Computed values

Compound & Symmetry & Functional & Theoretical smallest direct gap [eV] & Theoretical band gap with SOC [eV] \\
\hline
La6IrBr10 & P-1 & r²SCAN+rVV10 & 0.32 & 0.22 \\